Calculated properties

H2 adsorbed on (111)-oriented iridium after prior adsorption of 2.5 C₅H₅ groups per nm², 1.61 nm² cell / RPBE//rev-vdW-DF2 (remark: the same calculation in rev-vdW-DF2 missed its lab check on clean surfaces) / chemisorption or physisorption energy (negative if bound): 0.01 eV
gaseous AlMe2(OiPr), name: isopropoxodimethylaluminium (DMAI) / binary-encounter-Bethe (BEB) theory on G0W0 levels//ωB97X-D3(BJ) (remark: not checked against measurements) / electron energy E_max at peak ionization cross section: 72 eV
hexagonal NbSi2 (P6222, #180), Au dopant on a Si site, rich limits set by the pure elements or spontaneous vacancies, ignoring other compounds / PBEsol on r²SCAN geometries (remark: not checked against measurements) / solution energy of Au under Nb-rich conditions, relative to bulk Au: 0.76 eV / solution energy of Au under Si-rich conditions, relative to bulk Au: 1.75 eV
InAlP2 (P-4m2) at a substitutional C doping level of 1.4×10²¹/cm³ (12.5% of Al positions), ordered alloy, periodic array of neutral dopants, at the undoped r2SCAN lattice, site symmetry m, no spin-orbit coupling / LAK on r²SCAN geometries (remark: not checked against measurements; another form is close in energy, and other methods may prefer it) / energy of the conduction valley at 0.21 along Γ→Z above the CBM, undoped host: 0.137 eV / variation with doping of E_c − E_CBM for the valley at 0.21 of the way from Γ to Z: -0.035 eV / E_C,R − E_CBM (undoped host): 0.324 eV
amorphous In-Ga-Zn oxide (In:Ga:Zn = 5:1:6), Zn atom (bonded to 5 O; to 4 O without the defect; 2.68 Å from the defect) at interstitial H (charge -1; as a hydroxyl; nearest metals In at 2.7 Å, Zn at 2.7 Å, Ga at 2.8 Å, Zn at 2.8 Å and Zn at 3.3 Å) / r2SCAN meta-GGA (remark: such values missed their lab check; a learned potential made the glass; it may ionize in a larger cell; metals trap two of the electrons, and in HSE06 such forms are almost never as stable as charge +1) / zinc-67 quadrupolar coupling C_Q: -14.2 MHz / electric-field-gradient (EFG) asymmetry η: 0.65
the aqueous cleavage of the In-As bond of In(OH)2(H2O)-AsH2 (a cluster model of InAs) by HF, 6 further explicit waters, etchant at 1 mol/L, a path on which the metal first binds the new group / PBE0-D3(BJ)/SMD//B3LYP-D4 (remark: this method missed its lab check; the change with temperature is unreliable; the metal has fewer neighbors than in many solids, so may react far more easily than its film; the metal may hold too few waters; ωB97M-V's barriers on metals are below measured ones) / lg(k/s⁻¹) per bond from Eyring theory at 80 °C and c(etchant) = 1 mol/L: 0.2
Si dangling bond (backed by three Si) with added H near the interface of SiO2 on Si0.75Ge0.25(001) strained to Si, 0.8 Å into the Si0.75Ge0.25 from interface 2 / HSE06 hybrid DFT (remark: one site in one model) / M_tot (spin) for charge state 0: 0.00 μ_B
CoH(PF3)4_ad on the CoSi(100) facet terminated by both Co and Si and already bearing P adatoms at an areal density of 5.1 nm⁻², 1.56 nm² cell / rev-vdW-DF2 (remark: this method missed its lab check on clean surfaces) / chemisorption or physisorption energy (negative if bound): -0.55 eV / change in adsorption energy relative to the clean surface (positive = weaker binding): 0.17 eV
gas-phase reaction Mo(CO)5 + HOSiH2OSiH2OH → MoH(OSiH2OSiH2OH)(CO)5, second reactant: a molecular model of a pair of neighbouring silanols; surface modeled: silica / ωB97M-V//ωB97X-D3(BJ) (remark: not checked against measurements; the path may end in a higher isomer of the product) / 298 K reaction enthalpy: -30.4 kJ/mol / Gibbs free energy of reaction at 100 °C and 1 bar: 37.4 kJ/mol / Gibbs free energy of reaction at 200 °C and 1 bar: 56.3 kJ/mol / Gibbs free energy of reaction at 300 °C and 1 bar: 75.0 kJ/mol / Gibbs free energy of reaction at 400 °C and 1 bar: 93.6 kJ/mol
β-Si3N4 (P63/m), Mg on Si's site next to Si on N's site, in its lowest form at each charge / HSE06 hybrid DFT (remark: its two charges lie on unlike sites or axes; not checked against measurements) / (3+/+) transition level above the valence band: 2.19 eV / pressure coefficient of ε(+3/+1) − E_V: 4 meV/GPa / pressure derivative of the (+3/+1) level depth below the conduction-band minimum: 10 meV/GPa
(110)-oriented MgF2 surface, ligand transfer F* + Al(C2H5)3 → C2H5* + AlF(C2H5)2, which hands C2H5 to a top Mg atom (originally bonded to 5 F), 1.58 nm² cell / r²SCAN+rVV10 / net Bader charge on the reacting F atom at the saddle point: -0.93 e / net Bader charge on the reacting Al atom at the saddle point: 2.43 e / net Bader charge on the reacting C atom at the saddle point: -0.58 e
monoclinic (P21/c) ZrO2 with Al on 12.5% of the cation sites and compensating vacancies on 3.12% of the O sites, with the dopants clustered on neighbouring sites, stress-free, Zr28Al4O62 cell / r²SCAN+rVV10 (remark: not checked against measurements) / smallest pseudocubic lattice constant: 5.108 Å / intermediate pseudocubic lattice parameter: 5.144 Å / longest cell edge in the pseudocubic setting: 5.289 Å
alpha-cristobalite SiO2 (101) surface carrying 4.9 × 10¹⁴ single silanols/cm², band of the C-C stretch of CH3 bonded to C (mixed with the C-C stretch of CH2 bonded to C and Si; one mode per cell) at the reacting site after the step O-H* + Si(nPr)(OMe)3 → O-Si(nPr)(OMe)2* + MeOH, 1.6 nm² cell / r²SCAN+rVV10 (remark: the product may have lower forms) / mean length of the bonds involved in the stretch: 1.522 Å / longitudinal interatomic force constant (Cartesian IFC) of the bond: 18.7 eV/Å² / proportion of the band due to the named motion: 39 %
Mo(110) (clean surface), surface Mo atom (bonded to 10 Mo, and to N of the adsorbate; 0.2 Å above the adsorbate-free surface's top heavy atom; one of 3 alike) beside intact adsorbed Zr(NEtMe)4, coverage 0.65 per nm² / r²SCAN+rVV10 / minimum bond distance r_min(Mo–Mo): 2.72 Å / Mo-Mo bond length (max): 3.20 Å / interatomic distance of the Mo-N bond (substrate to adsorbate): 2.32 Å
slab model of the orthorhombic Pca21 HfO2 (011) surface (free-standing, 8 cation layers), polar axis c, with 3 H2O taken up on each face per 37 Å² cell / one-shot HSE06 on r²SCAN+rVV10 orbitals and geometries (remark: not checked against measurements; the bare film is only metastable; sensitive to the arrangement of H) / Δ(E_vac − E_VBM) relative to the bare film (bulk VBM, mean of the two faces): 0.32 eV
Al2SbAs (P-4m2), interstitial Ta, an ordered alloy, in the growth that favours it most, with chemical potentials relative to the elements of -0.44 eV for Ta / r²SCAN+rVV10 with HSE06 band edges (remark: a lower state may be missing; an unsure finite-size correction; not checked against measurements) / ΔE_f(q = +3) with the Fermi energy at the VBM: 2.25 eV